compound & space group & theory & result \\
\hline
Ga3S7 & Pc & r2SCAN+rVV10 & net magnetic moment μ 0.00 μ_B/atom \\
hexagonal Fe₃Ni₁₇Ge₄ & P-62m & r²SCAN & bulk modulus B 203 GPa \\